F/Si0.5Ge0.5(100)-(2×1) at a coverage of one F on each dimer atom, etch step (*Si)GeF3 + HF(g) → *SiH + GeF4(g) (HF breaking the last Ge-Si back bond; once the site has reacted with 2 F2), at the Ge that starts bonded to F at 1.70, F at 1.76, F at 1.76, F at 2.27 and Si at 2.37 Å, whose 2.37 Å bond breaks, 1.22 nm² cell by r2SCAN+rVV10 (remark: one random arrangement of the alloy) -> Ge-F distance at the transition state (a bond that the reaction forms) 1.91 Å, Si-H distance at the transition state (a bond that the reaction forms) 1.81 Å, F-H distance at the transition state (a bond that the reaction breaks) 1.20 Å, Ge-Si distance at the transition state (a bond that the reaction breaks) 2.78 Å, lower bound on the transition state's imaginary frequency 1013 cm-1